Calculated properties

1. ZrCuAl (P63/mmc): DFT-PBEsol C33 148.8 GPa, C44 80.79 GPa, direction-averaged Drude plasma frequency 3.772 eV, intraband plasma frequency ωp (E ∥ ab) 3.397 eV, Drude plasma energy ħω_p along the c axis 4.429 eV, bulk resistivity × MFP, directional mean 11.53 10⁻¹⁶ Ω m²
2. Fr2PI4Br (I4mm): DFT-PBEsol C33 14.42 GPa, C44 6.71 GPa, largest normal-mode wavenumber at the simulation cell's Brillouin-zone center 354.4 cm⁻¹, mixing enthalpy with respect to I4mm Fr2PBr5 and I4mm Fr2PI5 4.254 meV per atom, VRH Poisson's ratio 0.268, vL (polycrystal) 1.739 km/s